Calculated properties

r²SCAN gives a substitutional sulfur impurity at the oxygen site (S_O) in α-Al2O3 (R-3c) a net atomic charge of S from Bader analysis, defect charge state +5 of 1.84 e and a net atomic charge of S from Bader analysis, defect charge state +4 of 1.12 e.